Simulation summary

crystal & symmetry & system & functional & remark & density [g/cm³] & volume change from the perfect crystal with as many sites (uncertain by 0.5 points or more) [%] \\
\hline
Al₂Cu & I4/mcm, No. 140 & randomly distributed Ar_Al substitutional defects, 2.9 defects per 100 lattice sites, i.e. 4% of the Al sublattice & GGA-PBEsol & many defects may have changed form on relaxing & 4.40 & 3.1 \\